Calculated properties

crystal	space group	functional	remark	energy of mixing from MnPt3O6 and MnPd3O6 in the Cmmm structure [meV/atom]
Pt2PdMnO6	Cmmm, orthorhombic	AM05	not the ground state; doubtful: it includes the strain energy of another functional's geometry	-23.16